DFT results

PET-OMAD-S (machine-learned potential) run on As2 Sn1 Te2 Ti1 [Imm2, orthorhombic] finished: Hill shear modulus = 14.51 GPa, Hill-averaged Young's modulus = 40.24 GPa
GGA-PBE run on ordered Ta₀.₅Nb₁.₅Mo [P3̄m1, trigonal] (remark: doubtful: it includes the strain energy of another functional's geometry) finished: ΔH_mix relative to TaNb (Pm3̄m) and NbMo (Pm3̄m) = 6.633 meV/atom
GGA-PBE run on Pt1 Se1 Te1 [P3m1, trigonal], (112̄0)-oriented surface, 7.8-Å-thick slab finished: density of states within about 0.2 eV of the Fermi energy = 0.703 states/eV per atom
GGA-PBE run on α-LiFeO2-type lithium indium oxide, (001)-oriented surface, 7.0-Å-thick slab (remark: doubtful: it includes the strain energy of another functional's geometry) finished: specific surface energy = 0.73 J/m^2